Formula & Space group & Method & Remark & Result \\
\hline
Na2MnFeF6 & #12 & GGA-PBE & not the ground state & Hill shear modulus 19.02 GPa; E_Hill 51.04 GPa; maximum local spin moment 4.203 Bohr magnetons; Hill-averaged Poisson ratio 0.342; longitudinal sound speed in the polycrystalline material 4.714 km s⁻¹; polycrystalline transverse sound velocity 2.311 km s⁻¹ \\
Hf3PtS8 & #10 & SevenNet-l3i5+D3(BJ) (machine-learned potential) & - & Hill shear modulus 23.73 GPa; E_Hill 61.01 GPa; Hill-averaged Poisson ratio 0.285 \\
Hf2MnCo & #107 & SevenNet-l3i5 (machine-learned potential) & - & Hill shear modulus 25.00 GPa; E_Hill 71.46 GPa; frequency of the highest optical mode at Γ in the computed cell 225.6 cm^-1; total energy with respect to the P4/mmm configuration with 33% unlike-atom pairs 17.41 meV per atom; Hill-averaged Poisson ratio 0.429; longitudinal sound speed in the polycrystalline material 4.026 km s⁻¹ \\
Zn3SeTe2 & Cmc21 & SevenNet-l3i5 (machine-learned potential) & - & Hill shear modulus 19.66 GPa; E_Hill 51.92 GPa \\